Al$_3$Cu$_2$FeTi$_3$ (No. 189) by DFT (r2SCAN) → nearest neighbours (Ti–Fe) 2.39 Å, nearest neighbours (Cu–Al) 2.65 Å
Fe$_4$LaB (No. 191) by DFT (r2SCAN) → nearest neighbours (Fe–B) 2.14 Å, nearest neighbours (Fe–Fe) 2.54 Å, nearest neighbours (La–B) 3.02 Å, nearest neighbours (La–Fe) 3.02 Å
Hf3B4 (Immm) by DFT (r2SCAN) → nearest neighbours (B–B) 1.83 Å, nearest neighbours (Hf–B) 2.48 Å
CoHf$_2$ (No. 227) by DFT (r2SCAN) → nearest neighbours (Hf–Co) 2.62 Å
Pu$_2$SrRb$_3$O$_9$ (No. 8) by DFT (r2SCAN) → nearest neighbours (Pu–O) 1.92 Å, nearest neighbours (Sr–O) 2.40 Å, nearest neighbours (Rb–O) 2.99 Å
Ce$_2$PbCs$_2$Se$_6$ (No. 12) by r²SCAN+rVV10 → nearest neighbours (Ce–Se) 2.86 Å, nearest neighbours (Pb–Se) 3.07 Å, nearest neighbours (Cs–Se) 3.59 Å
Nb$_2$Zr$_6$O$_{17}$ (No. 5) by DFT (r2SCAN) → nearest neighbours (Nb–O) 1.88 Å, nearest neighbours (Zr–O) 2.01 Å
PaCa$_2$K$_3$Se$_6$ (No. 12) by r²SCAN+rVV10 → nearest neighbours (Pa–Se) 2.79 Å, nearest neighbours (Ca–Se) 2.96 Å, nearest neighbours (K–Se) 3.24 Å